DFT (LDA) gives CdK2 (space group #191) a mean density of states in a window of roughly ±0.2 eV centred on E_F of 0.773 states/eV per atom, a ⟨v_F⟩ of 5.522 10⁵ m/s, a Voigt–Reuss–Hill shear modulus of 2.06 GPa, a Young's modulus (Voigt–Reuss–Hill average) of 5.75 GPa, a C11 of 13.28 GPa and a C12 of 10.87 GPa. r²SCAN+rVV10 predicts that ZrB12 (space group Fm-3m) (+1.2% biaxial strain in the (111) plane) has a mean density of states in a window of roughly ±0.4 eV centred on E_F of 0.098 states/eV per atom.